| Crystal | Space group | System | Functional | Result |
|---|---|---|---|---|
| TlCdFBr2 | P21/m | +1% biaxial strain in the (001) plane | LDA | calculated smallest direct gap 2.943 eV |
| tetragonal Mg2PbSiAs4 | I-4, no. 82 | - | TASK | calculated smallest direct gap 1.410 eV |
| rhombohedral Cd3ZnS2Te2 | R3m, no. 160 | - | DD-RSH-CAM | calculated smallest direct gap 1.249 eV |
| tetragonal RbMg4P2As | P4/mmm, no. 123 | +2.4% uniaxial deformation along [100] | HSE06 | calculated smallest direct gap 2.084 eV; energy relative to the unstrained cell 3.833 meV/atom; uniaxial stress, positive in tension 2.017 GPa |